First-principles data

| Formula | Space group | Case | Theory | Remark | Result |
|---|---|---|---|---|---|
| CH3CHCH2(ads) → CH3CHCH(ads) + H(ads) on Si-terminated CoSi2(111) | - | - | harmonic transition-state theory on r2SCAN+rVV10//rev-vdW-DF2 | the same calculation in rev-vdW-DF2 missed its lab check on barriers; the saddle has no imaginary mode on a rigid slab | log₁₀ of the forward rate constant kf (s⁻¹) at 200 °C 5.5; log₁₀ of the forward rate constant kf (s⁻¹) at 300 °C 6.7; log₁₀ of the forward rate constant kf (s⁻¹) at 400 °C 7.6; log10 of the site-normalized backward rate constant in s⁻¹ at unit coverages, 300 °C 2.3; log10 of the fraction of gas-phase collisions with the surface that lead to reaction at 300 °C -3.0 |
| O vacancy with added NH near the interface of amorphous SiO2 on amorphous InGaZnO4 | - | 6.4 Å into the a-InGaZnO4 from interface 1 | TASK | one site in one model; the glass itself may hold the carrier; the passivant doesn't stay bonded at the defect; includes a wider rearrangement of the stack; an unsure charge correction; the same calculation in HSE06 missed its lab check | E(+4/+3) − EV, with EV of amorphous InGaZnO4 0.40 eV; E(+3/0) − EV, with EV of amorphous InGaZnO4 0.90 eV |
| β-Si3N4(0001) slab terminated by 6.0 NH2 and 6.0 NH per square nanometer of surface | - | C atom (in C8H8O2Ru; bonded to 2 H and 2 C; one of 2 alike) of the adsorbed product of the step Ru(chd)(CO)3 → Ru(chd)(CO)2* + CO (chd = 1,3-cyclohexadiene), surface coverage 0.67 nm⁻² | PBEsol ΔSCF on r2SCAN+rVV10 geometries | its lab check passed, but had no case like this; the product may have lower forms | C 1s BE (vs. E_vac of the adsorbate-free surface, one-point calibration to experiment) 288.73 eV |
| Si(100)-(2×1), with one H on each dimer atom | - | reaction Si-H* + Hf(NEtMe)4 → Si-Hf(NEtMe)3* + HNEtMe (ligand exchange on a hydrogen-ended surface), 1.18 nm² cell | transition-state theory on r2SCAN+rVV10 | not checked against measurements; a lower path may exist; crowded by its periodic images; the products lie above the transition state | log10 k (s⁻¹) for barrier crossing from the adsorbed state, 100 °C 5.0; log10 k (s⁻¹) for barrier crossing from the adsorbed state, 200 °C 6.7; log10 k (s⁻¹) for barrier crossing from the adsorbed state, 300 °C 7.8; log10 k (s⁻¹) for barrier crossing from the adsorbed state, 400 °C 8.5 |
| amorphous 1:3:6 indium-gallium-zinc oxide | - | In atom (neighbours O at 2.06, 2.11, 2.13, 2.18 and 2.22 Å; nearest metal Zn at 2.99 Å; 3.53 Å from the defect) at an O vacancy (charge +1; the missing O was bonded to 3 In and 1 Zn; nearest metals In at 2.3 Å, Zn at 2.5 Å, In at 2.5 Å, In at 2.6 Å and In at 3.0 Å) | HSE06 on r2SCAN geometries | a learned potential made the glass; it may ionize in a larger cell; this form is never the stable one in HSE06 | s-channel spin population in the atom's projector augmented-wave sphere 0.004 electrons; p-electron spin moment of the atom within its PAW sphere 0.000 electrons; atomic d spin population ρd within the PAW radius 0.000 electrons |
| gaseous FeCl3 | - | name: iron trichloride | ωB97X-D3(BJ) | - | net atomic charge of iron in the Hirshfeld scheme 0.52 e; Hirshfeld atomic charge of each Cl -0.17 e; Hirshfeld spin population ρ_spin(Fe) 4.06; Hirshfeld spin density on each chlorine atom 0.31 |
| amorphous 4:2:3 indium-gallium-zinc oxide | - | O atom (bonded to 2 In and 1 Zn; 3.54 Å from the defect) at an O vacancy (charge +2; the missing O was bonded to 2 In, 1 Ga and 1 Zn; nearest metals Ga at 2.1 Å, In at 2.4 Å, In at 2.5 Å, Zn at 2.7 Å and In at 3.0 Å) | r2SCAN meta-GGA | not checked against measurements; a learned potential made the glass; without the cell's charged background, about 0.2 eV higher per unit of positive charge; with the core hole its sign may differ | initial-state O 1s core-level shift (CLS) from the mean O binding energy in the defect-free film 0.14 eV; initial-state O 1s core-level binding energy shift relative to the same atom in the defect-free structure 0.23 eV |
| amorphous 2:3:1 indium-gallium-zinc oxide | - | Ga atom (neighbours O at 1.82, 1.83 and 1.86 Å; nearest metal Ga at 3.03 Å; 1.84 Å from the defect) with the most spin in its sphere at an O vacancy (charge +1; the missing O was bonded to 1 In and 2 Ga; nearest metals Ga at 1.8 Å, In at 1.9 Å, Ga at 2.8 Å, Ga at 3.2 Å and Ga at 3.6 Å) | HSE06 on r2SCAN geometries | not checked against measurements; a learned potential made the glass; this method's Ga and In couplings were 30 to 70% too small in two measured radicals; the isotropic part lacks core polarization; this form is never the stable one in HSE06 | isotropic average Tr(A)/3 of the ⁶⁹Ga hyperfine tensor 1069 MHz; gallium-69 principal hyperfine value of least magnitude 1012 MHz; ⁶⁹Ga HFC tensor principal value of intermediate magnitude 1013 MHz; gallium-69 principal hyperfine parameter A of largest magnitude 1183 MHz |
| a-InGaZnO4 | - | O atom (bonded to 1 In, 1 Ga and 2 Zn; 3.40 Å from the defect) at an O vacancy holding one H (charge +1; as H on metal; the missing O was bonded to 2 In and 2 Zn; nearest metals In at 2.0 Å, Zn at 2.2 Å, Zn at 2.2 Å, In at 2.6 Å and Zn at 3.2 Å) | HSE06 on r2SCAN geometries | such values missed their lab check; a learned potential made the glass | ¹⁷O NMR quadrupolar coupling parameter C_Q -3.18 MHz |
| Mg-Ti codoped zincblende AlN with 12.5% and 12.5% of the cations replaced, respectively | - | zero pressure, one Al36Mg6Ti6N48 SQS | DFT-LDA | not checked against measurements | total energy relative to the wurtzite structure 33.6 meV per formula unit |
| the gas-phase dissociative electron attachment e⁻ + NHBr2 → NHBr + Br⁻ | - | - | PBE0-D3(BJ)//ωB97X-D3(BJ) | not checked against measurements | reaction threshold energy from thermochemistry at 0 K -1.67 eV |
| Mo(C6H6)2 on (1×1)-H/Co(0001), H at fcc sites | - | associative (non-dissociative) adsorption at 1.19 nm⁻² | vdW-DF2 | not checked against measurements | ΔE_ads (negative means binding) -0.92 eV |
| Pt | Fm-3m | free-standing 4.07 nm thick (111) film, 18 atomic layers, 300 K, current along [10-1] | DFT (PBEsol) | not checked against measurements | ballistic-limit G/W 96.9 G₀/nm; conductance per unit cross-section in the ballistic limit 1.85 ×10¹⁵ S/m²; ballistic G/A as a fraction of the bulk value 0.863; conductivity normalised by its bulk value at the same constant τ 0.707 |
| reaction TiBr4* → TiBr3* + Br* on Si-terminated C54-TiSi2(111) precovered with 8.8 Br per nm² | - | A = 1.36 nm² | r2SCAN+rVV10//rev-vdW-DF2 | the same calculation in rev-vdW-DF2 missed its lab check on clean surfaces' barriers; the surface itself rearranges; it may split as it lands; the layer has a lower arrangement that the search missed; the barrier may be too high, as the path starts above the reactants' lowest state; the layer rearranges into a higher form than its reference, and a lower one may exist; the search may have missed a lower arrangement of the layer; may include a further rebuilding of the surface; the layer is metastable; DFT didn't follow the whole path | barrier height from the adsorbed reactant to the transition state 2.80 eV |
| K atom inserted into amorphous CaMgSi2O6 | - | Fermi level in the centre of the gap | DD-PBE0 on r2SCAN geometries | not checked against measurements; a learned potential made the glass | equilibrium charge state 1 e |
| CH3N(CH)CH2 on Ni(111) | - | - | r2SCAN+rVV10//rev-vdW-DF2 | the same calculation in rev-vdW-DF2 missed its lab check | E_form (ref. CH4(g), NH3(g), H2(g)) 3.35 eV |
| H-covered In0.5Ga0.5P(001)-2×2 | - | reaction Al(CH3)3(g) + H* → Al(CH3)2* + CH4(g) (exchange with a surface group; the molecule's C atom bonds to the surface group's H atom, and the rest of the molecule stays on the surface) at a surface P atom, one H on each dimer, 1.28 nm² cell | ωB97M-V//r2SCAN+rVV10 | not checked against measurements; one random arrangement of the alloy | barrier height referenced to the adsorbed state 1.17 eV; transition-state energy relative to the separated reactants -0.01 eV; reverse reaction barrier relative to the adsorbed product state 1.18 eV |
| HI on amorphous SiO2 with 4.1 OH/nm² | - | associative (non-dissociative) adsorption at 0.69 nm⁻² | HSE06-D3//r2SCAN+rVV10 | the same calculation in r2SCAN+rVV10 missed its lab check; one small patch, and a learned potential made the glass; the surface is metastable, as it has a lower form | ΔE_ads (negative means binding) -0.53 eV |
| dissociation of adsorbed CH2NH into adsorbed CHNH and an adsorbed H atom on Si-terminated PtSi(011) (axes b < a < c) | - | - | optB88-vdW//rev-vdW-DF2 | not checked against measurements | reaction energy E_rxn, non-interacting separate adsorbates 0.44 eV |
| gaseous GeH3(OtBu)⁻ | - | doublet, anion of: (tert-butoxy)germane | ωB97X-D3(BJ) | the ion is at best metastable | ∠(H–Ge–O)_max 163 ° |
| IrCp(CO)2 adsorbed on Si-terminated IrSi(011) (axes b < a < c) | - | - | detailed balance with unit sticking on r2SCAN+rVV10//rev-vdW-DF2 | the same calculation in rev-vdW-DF2 missed its lab check on binding energies | log10 of the rate constant for desorption in s⁻¹ at 200 °C -9.8; log10 of the rate constant for desorption in s⁻¹ at 300 °C -4.8; log10 of the rate constant for desorption in s⁻¹ at 400 °C -1.3 |
| interstitially incorporated H2 molecule in amorphous gallium-zinc oxide (Ga:Zn molar ratio of 1:1) | - | mean over sites beside voids | DD-PBE0 | a learned potential made the glass; not checked against measurements | lowest elementary-step barrier from H2 to a metal-bound hydrogen atom and a hydroxyl group in the 0 charge state 0.68 eV; lowest single-hop migration barrier of H2 in charge state 0 0.75 eV |
| clean Ir(111) surface | - | Cl atom (in ClP; bonded to P) of reacted PCl3 (split into ClP (on Ir) and 2 × Cl (on Ir)), surface coverage 0.98 nm⁻² | r2SCAN ΔSCF on r2SCAN+rVV10 geometries | not checked against measurements; other products may be lower | ΔBE(Cl 2p3/2) vs. Cl bonded to P in PCl3(g) (adsorbate-free surface work function Φ added) -1.98 eV; initial-state Cl 2p3/2 chemical shift referenced to P-bonded Cl in the free PCl3 molecule, after adding the surface's pre-adsorption work function 0.74 eV; final-state component ΔE_final of the Cl 2p3/2 shift from Cl bonded to P in PCl3 gas, after addition of the work function of the surface without adsorbate -2.72 eV |
| electron-impact fragmentation of CH2=CF gas into the cation CH2C⁺ and the atomic anion F⁻ | - | parent molecule: 1-fluorovinyl radical | PBE0-D3(BJ)//ωB97X-D3(BJ) | not checked against measurements | reaction threshold energy from thermochemistry at 0 K 12.11 eV |
| amorphous indium-zinc oxide (2:1 In:Zn) | - | O atom (bonded to 3 In and 1 Zn; 3.95 Å from the defect) at interstitial H (charge -1; as a hydroxyl; nearest metals In at 2.3 Å, Zn at 2.3 Å, In at 2.4 Å, In at 2.5 Å and In at 2.9 Å) | r2SCAN meta-GGA | such values missed their lab check; a learned potential made the glass; it may ionize in a larger cell; metals trap two of the electrons, and in HSE06 such forms are almost never as stable as charge +1; includes a lasting rearrangement of the glass; the sign means little, as η is near 1 | ¹⁷O NMR quadrupolar coupling parameter C_Q 0.65 MHz; ηQ 0.94 |
| a free-standing (011) film of 8 cation layers cut from polar orthorhombic (Pca21) Hf0.5Zr0.5O2 | - | polar axis c, Hf and Zr in alternate planes, at +3% biaxial strain, bare, faces named by its polarization as cut | HSE06 on r2SCAN+rVV10 geometries | not checked against measurements | parent-crystal energy at the film's strain, referenced to the bulk monoclinic P21/c phase at zero strain 128.1 meV per cation |
| first transition state in the aqueous cleavage of the B-O bond of B(OH)2-OSi(OH)3 (a cluster model of borosilicate glass) by H2PO4⁻ | - | 3 further explicit waters, etchant at 1 mol/L, associative path; at this point: B-O forms | B3LYP-D4/C-PCM | - | r(B–O_leaving) 1.402 Å; imaginary frequency magnitude 211 cm-1; length of the partially formed B-O bond 1.995 Å; angle θ between the incipient bond and the bond to the leaving group (LG) 99 ° |
| H-passivated Ge(111) | - | reaction SiH4(g) + H* → SiH3* + H2(g) (exchange with a surface group; the molecule's Si atom gives one of its own H atoms to the leaving group, and takes the surface's) at a surface Ge atom, surface supercell of 1.25 nm² | ωB97M-V//r2SCAN+rVV10 with a CCSD(T) cluster correction | not checked against measurements | adsorption energy before reaction (negative if bound) -0.18 eV; reaction energy ΔE, separated reactants → separated products -0.29 eV; energy change from separated reactants to products still adsorbed on the surface -0.34 eV; desorption energy E_des (gaseous product) 0.05 eV |
| Si dangling bond (backed by three O) with added Br near the interface of SiO2 on Si(001) | - | 3.1 Å into the a-SiO2 from interface 1 | HSE06 hybrid DFT | one site in one model | total spin magnetic moment (q = 0) 0.00 Bohr magnetons; shortest bond length of the Br atom, to Si, charge state 0 2.199 Å; intrinsic atomic orbital charge, Br atom, q = 0 -0.21 e |
| Ru | P6_3/mmc, No. 194 | (0001) cleavage through a layer of interstitial F, fluorine sheet concentration 3.95/nm², equivalent to 1 in every 4 primitive planar cells, neutral supercell, split at an interlayer distance of 2.13 Å and then relaxed, F on the exposed face | r2SCAN meta-GGA | - | net Bader charge of fluorine -0.67 e; minimum F-Ru distance 2.258 Å; signed perpendicular distance Δz of F above the outermost atom of the host 1.67 Å |
| gaseous SiH(NCO)⁻ | - | doublet, anion of: hydrido(isocyanato)silicon | ωB97X-D3(BJ) | - | net atomic charge of silicon in the Hirshfeld scheme -0.34 e; net atomic charge of hydrogen in the Hirshfeld scheme -0.16 e; Hirshfeld charge on the isocyanato ligand -0.49 e; Hirshfeld spin population ρ_spin(Si) 0.84; Hirshfeld spin population ρ_spin(H) 0.04; Hirshfeld spin population on the isocyanato ligand 0.12 |
| Ti(NH3)Cl3 on the N/Ti-terminated (100) surface of TiN | - | - | RPBE//rev-vdW-DF2 | the same calculation in rev-vdW-DF2 missed its lab check | reaction energy to form it from solid titanium and gaseous HCl, NH3 and H2 -5.19 eV |